First-principles data

With rVV10, we obtain for MgSn2ZnO4 (space group P4mm) an electron effective mass of 0.36 m0.
Calculations on W3MoSe8 (space group No. 187) (+3% strain along the [11-20] axis, no transverse cell relaxation) with rev-vdW-DF2 (remark: doubtful) yield an electron effective mass of 0.82 m0.
With DFT-r2SCAN, we obtain for GaAl2BAs4 (space group No. 8) (+1.6% strain applied along the [100] axis) an electron effective mass of 0.19 m0.
With DFT-PBE, we obtain for CuInGeS4 (space group No. 82) ((001) in-plane biaxial strain of +1.2%) an electron effective mass of 0.20 m0.
With AM05, we obtain for monoclinic GaAlO3 ((001) in-plane biaxial strain of -1%) an electron effective mass of 0.32 m0.
With DFT-PBEsol, we obtain for lanthanum lutetium oxide (LaLuO3) (space group No. 156) an electron effective mass of 1.07 m0.
With DFT (LDA), we obtain for Zn2SnGeO6 (space group R3) an electron effective mass of 0.21 m0.
Calculations on LaYH6O6 (space group No. 174) ((0001) in-plane biaxial strain of -2.4%) with DFT-PBE yield an electron effective mass of 0.52 m0.
Calculations on a sheet of BiSbSe3 (-1.2% biaxial strain in its plane) with DFT-r2SCAN yield an electron effective mass of 0.13 m0.
Calculations on K2MnS2 (space group Ibam) (+1.6% uniaxial strain along [100]) with DFT-PBEsol (remark: doubtful) yield an electron effective mass of 3.94 m0.
With DFT-PBE, we obtain for Sc3GaN4 (space group No. 12) an electron effective mass of 0.32 m0.
With r2SCAN+rVV10, we obtain for SnSi5 (space group No. 11) ((001) in-plane biaxial strain of -1%) (remark: doubtful: the gap is so narrow that the bands may be inverted) an electron effective mass of 0.25 m0.
Calculations on K4ZnP2 (space group No. 20) ((001) in-plane biaxial strain of +4.5%) with DFT (LDA) yield an electron effective mass of 0.24 m0.
With DFT-PBE, we obtain for GeSi2N4 (space group No. 6) (-1% strain applied along the [001] axis) an electron effective mass of 0.41 m0.
With PW91, we obtain for Pb3ZrTi2O9 (space group P4mm) (+0.5% uniaxial strain along [001]) an electron effective mass of 0.79 m0.
With r2SCAN+SOC, we obtain for Li2Sr6SbAsO12 (space group No. 148) an electron effective mass of 0.45 m0.
Calculations on orthorhombic stannous selenide (space group No. 62) (+2.25% strain applied along the [010] axis) with DFT (LDA) yield an electron effective mass of 0.16 m0.
Calculations on MgZn6O7 (space group No. 12) with DFT-r2SCAN yield an electron effective mass of 0.23 m0.
With DFT-PBEsol, we obtain for ScBiAl2O6 (space group No. 146) (at the lattice parameters of ScInAl2O6) an electron effective mass of 0.57 m0.
With revTPSS, we obtain for La3Si2N3O4 (space group No. 71) ((001) biaxial strain, ε∥ = +2.25%, ε⊥ = 0) an electron effective mass of 0.47 m0.
Calculations on lead(II) zirconate (PbZrO3) (space group No. 221) (5 GPa) with LDA (VWN) yield an electron effective mass of 0.26 m0.
With MS2, we obtain for chalcopyrite magnesium germanium diarsenide (at the lattice parameters of CdGeAs2) an electron effective mass of 0.10 m0.
With DFT-PBE, we obtain for Ca3AsSb (space group No. 25) ((001) in-plane biaxial strain of -1%) an electron effective mass of 0.78 m0.
With DFT-PBE, we obtain for MgSnS2 (space group P4mm) an electron effective mass of 0.36 m0.
Calculations on GeSi5N8 (space group No. 6) with DFT (LDA) yield an electron effective mass of 0.50 m0.
Calculations on Ge3Si3N8 (space group R3) with DFT-PBEsol yield an electron effective mass of 0.36 m0.
With DFT-PBE, we obtain for Sr2HfTiO6 (space group No. 25) an electron effective mass of 1.64 m0.
Calculations on Zn2Ge3Sn3O8 (space group P4mm) with rev-vdW-DF2 yield an electron effective mass of 0.68 m0.
Calculations on LaScTa2O8 (space group No. 8) (+2% strain applied along the [100] axis) with BLYP yield an electron effective mass of 1.55 m0.
With RPBE, we obtain for In2Ga3YN6 (space group No. 156) an electron effective mass of 0.12 m0.
With revPBE, we obtain for Li2TaNbO6 (space group No. 148) an electron effective mass of 0.63 m0.
With PBE+D3(BJ), we obtain for AlB7N8 (space group No. 8) (2 GPa) an electron effective mass of 1.96 m0.